DFT results

[HSE06] Cs2Fe2Br7 (Cm): calculated band-gap energy = 2.12 eV
[HSE06] Al₂SiTe₆ (#15): calculated band-gap energy = 1.90 eV
[HSE06] KCeAgTe4 (Pmmn): calculated band-gap energy = 0.00 eV
[r2SCAN] VIrGa (#189): calculated band-gap energy = 0.00 eV
[HSE06] Sc₂Au₄ZnSn (#166): calculated band-gap energy = 0.00 eV
[HSE06] BaCuBS₃ (#12): calculated band-gap energy = 2.09 eV
[HSE06] KMoO(PO₄)Cl (#129): calculated band-gap energy = 2.86 eV
[HSE06] CeTbAgS₄ (#74) (remark: 4f levels left out): calculated band-gap energy = 1.97 eV
[HSE06] LaNi₂GeN (#63): calculated band-gap energy = 0.00 eV
[HSE06] Ni₈P₂S (#12): calculated band-gap energy = 0.00 eV
[r2SCAN] LaPtAg (#63): calculated band-gap energy = 0.00 eV
[HSE06] CaCeCuSe₃ (#63): calculated band-gap energy = 1.94 eV
[HSE06] Sr2AgBi2 (C2/m): calculated band-gap energy = 0.00 eV
[HSE06] CsNa₃U₄Mo₂O₂₀ (#2): calculated band-gap energy = 3.66 eV
[HSE06] ZrSnO4 (I41/a): calculated band-gap energy = 4.99 eV
[HSE06] BaGd₂Cl₈ (#12): calculated band-gap energy = 5.13 eV
[r2SCAN] Ca₆Ir₅Al₇ (#193): calculated band-gap energy = 0.00 eV
[HSE06] C₄H₆N₂O₄ (#2): calculated band-gap energy = 4.67 eV
[r2SCAN+rVV10] LiAcCl₄ (#88): calculated band-gap energy = 6.04 eV
[HSE06] Cs₃SrCd₂F₉ (#164): calculated band-gap energy = 6.43 eV
[r2SCAN] Th₅GeS₄ (#71): calculated band-gap energy = 0.00 eV
[r2SCAN] CrRh12Pt3 (P4/mmm): calculated band-gap energy = 0.00 eV
[r2SCAN] Sc4Mg2Hf (Cmmm): calculated band-gap energy = 0.00 eV
[r2SCAN] Ti₆CuSb₂ (#189): calculated band-gap energy = 0.00 eV